Computed values

| compound | case | method | remark | result |
|---|---|---|---|---|
| gaseous YH(OiPr) | name: hydrido(isopropoxo)yttrium | ωB97M-V//ωB97X-D3(BJ) | not checked against measurements | adiabatic electron affinity E_ea 0.79 eV |
| gaseous NiCl2(NCMe) | name: (acetonitrile)dichloronickel | ωB97M-V//ωB97X-D3(BJ) | not checked against measurements; the ion may have a lower form | adiabatic electron affinity (optimised anion fragmented but still loosely held together) 2.51 eV |
| gaseous Cr(CO)2(NO) | name: dicarbonyl(nitrosyl)chromium | ωB97M-V//ωB97X-D3(BJ) | not checked against measurements; spin-contaminated | adiabatic electron affinity E_ea 1.29 eV |
| gaseous Mo(MeCp)(CO)2 | name: dicarbonyl(methylcyclopentadienyl)molybdenum | r²SCAN-D4//ωB97X-D3(BJ) | - | adiabatic electron affinity E_ea 1.62 eV |
| gaseous Sb(OH)(OiPr) | name: hydroxo(isopropoxo)antimony | ωB97M-V//ωB97X-D3(BJ) | not checked against measurements | adiabatic electron affinity E_ea 1.19 eV |
| gaseous SbMe2(NHtBu) | name: (tert-butylamido)dimethylantimony | r²SCAN-D4//ωB97X-D3(BJ) | not checked against measurements; the ion is at best metastable | adiabatic electron affinity E_ea -0.49 eV; anion vertical detachment energy 0.84 eV |
| gaseous Sc(tBu)2 | name: bis(tert-butyl)scandium | ωB97M-V//ωB97X-D3(BJ) | not checked against measurements | adiabatic electron affinity E_ea 0.77 eV |
| gaseous As(SMe)2 | name: bis(methanethiolato)arsenic | ωB97M-V//ωB97X-D3(BJ) | not checked against measurements | adiabatic electron affinity E_ea 1.76 eV |
| gaseous SbH(tBu)2 | name: bis(tert-butyl)hydridoantimony | ωB97M-V//ωB97X-D3(BJ) | not checked against measurements; the ion is at best metastable | adiabatic electron affinity E_ea -0.42 eV; anion vertical detachment energy 0.58 eV |
| gaseous Zr(OMe)3(OMe2) | name: (dimethyl ether)trimethoxozirconium | ωB97M-V//ωB97X-D3(BJ) | not checked against measurements | adiabatic electron affinity (optimised anion fragmented but still loosely held together) 0.02 eV |